CaLuS2 in R-3m by OFR2 → formation energy -2.15 eV per atom
In₂AlSb₃ in P3m1 by DFT-HSE06 (remark: doubtful: it includes the strain energy of another functional's geometry) → formation energy -0.23 eV per atom
chalcopyrite AgGaS2 in I-42d by DFT-PBEsol → formation energy -0.53 eV per atom; vs measured: formation enthalpy = -302.8 kJ/mol (298 K, EMF)
BaHfAs₂O₈ in P-3 by DFT-HSE06 → formation energy -2.30 eV per atom
scandium aluminate (ScAlO₃) in R-3c by MACE-MPA-0 (machine-learned potential) → formation energy -3.32 eV per atom
SrAg₆F₈ in R-3 by r²SCAN+D3(BJ) (remark: doubtful: it includes the strain energy of another functional's geometry) → formation energy -1.70 eV per atom
CaCuNiP2 in I-4m2 by rMS-RPBEl → formation energy -0.66 eV per atom
BSeF in Amm2 by PBEsol+D3(BJ) → formation energy -1.14 eV per atom
Fr2NbSeCl5 in I4mm by DFT-PBEsol → formation energy -1.58 eV per atom
CrFe₂ScN in P4/mmm by DFT-HSE06 (remark: doubtful) → formation energy -0.13 eV per atom
K₃CuAg₂C₆ in C2/m by DFT-r2SCAN → formation energy 0.23 eV per atom
Ba2Ag5LaSe5S in Cm by DFT-r2SCAN → formation energy -1.23 eV per atom
Mg4Pt3AuAl2 in C2 by DFT-PBEsol → formation energy -0.75 eV per atom
TiNb₂Al₉ in Fmmm by DFT-r2SCAN → formation energy -0.47 eV per atom
InGa5Se6 in Cm by r²SCAN+D3(BJ) → formation energy -0.66 eV per atom
RaTe₃ in P-42₁m by DFT-PBEsol → formation energy -0.87 eV per atom
Ba₂Cd₃Ge in R-3m by DFT-r2SCAN → formation energy -0.37 eV per atom
Ti2AlN in P63/mmc by DFT-r2SCAN → formation energy -1.30 eV per atom
Cd4BiTeSBr in I-4m2 by DFT-r2SCAN → formation energy -0.40 eV per atom
BiScSeTe₂ in R-3m by r²SCAN+rVV10 → formation energy -0.93 eV per atom
Mo₃Cu₂ in I4/mmm by r²SCAN+SOC → formation energy 0.26 eV per atom
LuCuGe in P6₃mc by DFT (LDA) → formation energy -0.71 eV per atom
Co₂NiSn₃ in C2/m by rVV10 (remark: doubtful: it includes the strain energy of another functional's geometry) → formation energy 0.15 eV per atom
Rb₃K₃OSe₂ in Fmm2 by r²SCAN+D3(BJ)-ATM → formation energy -1.22 eV per atom